First-principles data

Crystal; Method; Remark; Dissociation energy at 0 K [eV]
splitting of a free SiCl₂Br molecule into neutral SiClBr and Cl fragments; PBE0-D3(BJ)//ωB97X-D3(BJ); not checked against measurements; 3.00
splitting of a free SeCl₄ molecule into neutral SeCl₃ and Cl fragments; ωB97M-V//ωB97X-D3(BJ); not checked against measurements; 1.84